[r2SCAN+U] Ba2NiTcO6 (R-3m, No. 166): D_calc = 6.49 g/cm³, energy relative to competing phases = 17 meV per atom
[DFT (r2SCAN)] Ni2Ta9S6 (P-62m, No. 189): D_calc = 10.66 g/cm³, energy relative to competing phases = -24 meV per atom, cohesive energy per atom = 6.65 eV per atom, electronic DOS g(E_F) = 0.33 per eV per atom
[DFT (PBE)] TiVN2 (R-3m, No. 166): D_calc = 5.73 g/cm³, energy relative to competing phases = 88 meV per atom, cohesive energy per atom = 6.66 eV per atom, electronic DOS g(E_F) = 0.44 per eV per atom
[r2SCAN+rVV10] Na2LiBe3As3 (C2, No. 5): D_calc = 3.17 g/cm³, energy relative to competing phases = 33 meV per atom, cohesive energy per atom = 3.26 eV per atom
[rev-vdW-DF2] PtSnBr4Cl2 (P1, No. 1): D_calc = 4.98 g/cm³
[DFT (PBE)] ScTi3S6 (P1): D_calc = 3.40 g/cm³, energy relative to competing phases = 26 meV per atom, cohesive energy per atom = 5.37 eV per atom, electronic DOS g(E_F) = 0.61 per eV per atom
[DFT (r2SCAN)] CuCr3O8 (C2/m, No. 12): D_calc = 4.10 g/cm³, energy relative to competing phases = 20 meV per atom, cohesive energy per atom = 4.88 eV per atom
[r2SCAN+rVV10] potassium vanadium trifluoride (C2221, No. 20): D_calc = 3.46 g/cm³, cohesive energy per atom = 4.79 eV per atom
[DFT (r2SCAN)] Hg2FePd3Se6 (P-3m1): D_calc = 8.22 g/cm³, cohesive energy per atom = 3.11 eV per atom, electronic DOS g(E_F) = 0.255 per eV per atom
[r2SCAN+rVV10] NbOBrF2 (Pc, No. 7): D_calc = 3.98 g/cm³, energy relative to competing phases = 23 meV per atom, cohesive energy per atom = 5.26 eV per atom
[r2SCAN+rVV10] KNbS2 (P63/mmc, No. 194): D_calc = 4.11 g/cm³, energy relative to competing phases = -25 meV per atom, cohesive energy per atom = 4.89 eV per atom
[r2SCAN+U] A-site-ordered perovskite GdCu3Fe4O12: D_calc = 6.30 g/cm³, energy relative to competing phases = 23 meV per atom
[DFT (r2SCAN)] MgThF6 (R-3, No. 148): D_calc = 4.84 g/cm³, energy relative to competing phases = 81 meV per atom, cohesive energy per atom = 5.75 eV per atom
[DFT (r2SCAN)] W3MnB4 (Pmm2): D_calc = 13.55 g/cm³, energy relative to competing phases = -2 meV per atom, cohesive energy per atom = 6.89 eV per atom, electronic DOS g(E_F) = 0.30 per eV per atom
[r2SCAN+rVV10] Bi2MnO3F3 (P21, No. 4): D_calc = 8.01 g/cm³, energy relative to competing phases = 43 meV per atom, cohesive energy per atom = 4.35 eV per atom
[HSEsol] SrAuP (P63/mmc, No. 194): D_calc = 7.81 g/cm³, energy relative to competing phases = -129 meV per atom